Simulation summary

crystal, space group, case, method, net spin moment [μB per atom]
FeAg2CuO4, P2/m, strained +2.25% in shear between [010] and [001], r²SCAN, 0.36
Co3Pd2Ge3, P3m1, -, r²SCAN, 0.54